First-principles data

SG4 run on tetragonal TaNb4 (I4/m), Ti replacing Ta (Ti_Ta), 1/5 substitution finished: density of states within about 0.4 eV of the Fermi level = 1.436 states/eV per atom
HSE06 run on tetragonal BaMg2InGa (I4mm), neutral Mg vacancy (V_Mg), supercell of 25 atoms finished: density of states within about 0.4 eV of the Fermi level = 0.485 states/eV per atom
vdW-DF2 run on δ-tungsten mononitride, Sr replacing W (Sr_W), 1/18 substitution finished: density of states within about 0.4 eV of the Fermi level = 0.385 states/eV per atom
r2SCAN+D3(BJ)+SOC run on orthorhombic ScTa3Nb5 (Imm2) finished: density of states within about 0.4 eV of the Fermi level = 1.309 states/eV per atom
r2SCAN+rVV10 run on tetragonal MgCu2Zn4 (I4/mmm), Mn replacing Mg (Mn_Mg), 1/4 substitution finished: density of states within about 0.4 eV of the Fermi level = 0.276 states/eV per atom, spin polarisation near the Fermi level = -2.20 %, net spin moment of the cell = 3.636 μB, largest spin moment on one atom = 4.015 μB
LDA run on BaZn3P3 (Pm-3n), Mg substituting for Zn, 1 in 12 finished: density of states within about 0.4 eV of the Fermi level = 0.193 states/eV per atom
mBEEF run on tetragonal Y2IrPdC (P4/mmm) finished: density of states within about 0.4 eV of the Fermi level = 0.392 states/eV per atom
HSEsol run on TaMo2 (P4/mmm), neutral Mo vacancy (next to 8 Mo), 24-atom cell finished: density of states within about 0.4 eV of the Fermi level = 0.543 states/eV per atom
r2SCAN run on Ca3Sc3ZnS8 (R-3m), neutral Zn-on-Sc antisite, 60-atom cell (remark: doubtful) finished: density of states within about 0.4 eV of the Fermi level = 0.232 states/eV per atom
r2SCAN run on orthorhombic Co6GaAl5 (Cmmm), neutral antisite Ga on the Al sublattice (Ga_Al) (site 3 of 3), supercell of 36 atoms (remark: doubtful: the average over energy may be far from the value at the Fermi level itself, and can even change the other way) finished: density of states within about 0.4 eV of the Fermi level = 0.485 states/eV per atom
r2SCAN+D3(BJ)-ATM run on triclinic Y8GaAl2 (P-1), neutral Al vacancy (V_Al), supercell of 33 atoms finished: density of states within about 0.4 eV of the Fermi level = 1.027 states/eV per atom
HSE06 run on Pt2Cu (P-1) finished: density of states within about 0.4 eV of the Fermi level = 0.552 states/eV per atom
HSE06 run on triclinic Hf5ZrTi2N4 (P1), F replacing N (F_N) (next to 3 Hf, 2 Ti and 1 Zr), 1/12 substitution finished: density of states within about 0.4 eV of the Fermi level = 0.331 states/eV per atom
vdW-DF3-opt2 run on MgZr2Pt (P4mm), neutral Zr vacancy (13-fold site), 32-atom cell finished: density of states within about 0.4 eV of the Fermi level = 0.661 states/eV per atom
HSE06 run on orthorhombic Hf2ZrN (Pnna) finished: density of states within about 0.4 eV of the Fermi level = 0.403 states/eV per atom
HSE06 run on cubic titanium arsenide (TiAs) (P213), (001) surface, 10.0 Å thick finished: density of states within about 0.4 eV of the Fermi level = 0.389 states/eV per atom
rev-vdW-DF2 run on rhombohedral Hf2GaAl3 (R-3m), neutral antisite Al on the Ga sublattice (Al_Ga), supercell of 24 atoms finished: density of states within about 0.4 eV of the Fermi level = 0.366 states/eV per atom
r2SCAN run on tetragonal Sr14CaMg (P4/mmm), neutral H in an interstitial position (H_i), supercell of 32 atoms finished: density of states within about 0.4 eV of the Fermi level = 1.146 states/eV per atom
r2SCAN run on cubic Mn2FeAl (F-43m), neutral antisite Al on the Mn sublattice (Al_Mn) (next to 4 Fe and 4 Mn), supercell of 32 atoms finished: density of states within about 0.4 eV of the Fermi level = 0.820 states/eV per atom, spin polarisation near the Fermi level = -48.95 %
r2SCAN run on tetragonal La6Ga2NO (I4/mmm), Ce replacing La (Ce_La), 1/18 substitution finished: density of states within about 0.4 eV of the Fermi level = 0.555 states/eV per atom, spin polarisation near the Fermi level = 6.51 %, net spin moment of the cell = 0.990 μB, largest spin moment on one atom = 0.913 μB
r2SCAN run on tetragonal HfCo2Al5 (I4/mmm), Mn replacing Co (Mn_Co), 1/8 substitution finished: density of states within about 0.4 eV of the Fermi level = 0.361 states/eV per atom, spin polarisation near the Fermi level = 1.37 %, net spin moment of the cell = 6.196 μB, largest spin moment on one atom = 3.319 μB
r2SCAN run on trigonal Ta4MoSi3C8 (P3m1), neutral Si vacancy (V_Si) (site 2 of 3), supercell of 48 atoms finished: density of states within about 0.4 eV of the Fermi level = 0.359 states/eV per atom
r2SCAN+SOC run on cubic Sr3ZnN (Pm-3m), neutral Zn vacancy (V_Zn), supercell of 35 atoms finished: density of states within about 0.4 eV of the Fermi level = 0.692 states/eV per atom
r2SCAN run on NiAs-type AuSn, Zr replacing Sn (Zr_Sn), 1/16 substitution finished: density of states within about 0.4 eV of the Fermi level = 0.400 states/eV per atom
MGGAC run on hexagonal niobium diselenide (NbSe2) (P63/mmc), N replacing Se (N_Se) (site 1 of 2), 3.12% N-doped (remark: doubtful: the cells may differ in a second way, such as a distortion that only some of them made, so their differences needn't come from the stated change) finished: density of states within about 0.4 eV of the Fermi level = 0.542 states/eV per atom
LDA run on orthorhombic Ni2InTe (Pbcm), neutral antisite Te on the In sublattice (Te_In), supercell of 32 atoms finished: density of states within about 0.4 eV of the Fermi level = 0.586 states/eV per atom
r2SCAN+rVV10 run on tetragonal Pd3Au12In (P4/mmm) finished: density of states within about 0.4 eV of the Fermi level = 0.287 states/eV per atom
r2SCAN+D3(BJ) run on Au4Ag7Sb (C2/m) finished: density of states within about 0.4 eV of the Fermi level = 0.242 states/eV per atom
optB86b-vdW run on cubic Mg2Pd6B (Fm-3m) finished: density of states within about 0.4 eV of the Fermi level = 0.454 states/eV per atom
optPBE-vdW run on monoclinic Y2CoGa2 (C2/m) finished: density of states within about 0.4 eV of the Fermi level = 0.839 states/eV per atom
HSE06 run on tetragonal Ca2Ni3GaGe4 (P-4m2), neutral antisite Ni on the Ge sublattice (Ni_Ge) (site 2 of 3), supercell of 30 atoms finished: density of states within about 0.4 eV of the Fermi level = 0.348 states/eV per atom
HSE06 run on hexagonal Rh3Co (P63/mmc), neutral antisite Rh on the Co sublattice (Rh_Co), supercell of 24 atoms finished: density of states within about 0.4 eV of the Fermi level = 0.667 states/eV per atom, spin polarisation near the Fermi level = -7.66 %, largest spin moment on one atom = 2.490 μB